First-principles data

| Formula | Space group | Case | Functional | Remark | Highest Γ-point phonon frequency [cm-1] |
|---|---|---|---|---|---|
| CuIn2PSe2 | I-4m2, no. 119 | at 8 GPa | BLYP+SOC | without LO-TO splitting | 326 |